Calculated properties

formula & symmetry & functional & result \\
\hline
rhombohedral Ba$_{2}$Pt$_{6}$AlSi & R$\bar{3}$m & r2SCAN & ρλ along the worst axis 60.8 ×10⁻¹⁶ Ω m² \\
Li2Fe3SbO8 & P63mc & r2SCAN+U & E$_{form}$ -1.85 eV/atom \\